DFT results

When the band of the Si-H stretch of SiH3 bonded to Si (the higher in wavenumber of 2 such; one mode per cell) at the reacting site after the step Si2H6(g) → Si2H5* + H* (at the two atoms of one dimer (bare Si and bare C)) on clean 2×1-reconstructed Si(001) surface (cell area 2.4 nm²) is calculated with rev-vdW-DF2 (remark: the product may have lower forms), the mean length of the stretching bonds is 1.498 Å.
When the band of the O-H stretch of hydrogen-bonded OH bonded to Si (one mode per cell) at the reacting site before the step O-H* + Si(nPr)(OMe)3 → O-Si(nPr)(OMe)2* + MeOH on amorphous SiO<sub>2</sub> surface with 4.1 OH groups per nm² (cell area 1.5 nm²) is calculated with r2SCAN+rVV10 (remark: one small patch, and a learned potential made the glass), the mean length of the stretching bonds is 0.972 Å, the Cartesian force constant between the bond's two atoms (along the bond) is 44.5 eV/Å² and the hydrogen-bond length from H to O is 1.90 Å.
We ran r2SCAN+rVV10 on the band of the symmetric N-H stretch of weakly hydrogen-bonded NH2 bonded to Si (one mode per cell) at the reacting site after the step N-H* + SiMe3Cl → N-SiMe2Cl* + CH4 on NH<sub>2</sub>/NH-terminated β-Si<sub>3</sub>N<sub>4</sub>(0001) (6.0 NH<sub>2</sub> nm⁻², 6.0 NH nm⁻²) (cell area 1.5 nm²) (remark: the product may have lower forms) and found that its mean length of the stretching bonds is 1.012 Å, its Cartesian force constant between the bond's two atoms (along the bond) is 41.4 eV/Å² and its hydrogen-bond length from H to Cl or N is 2.40 Å.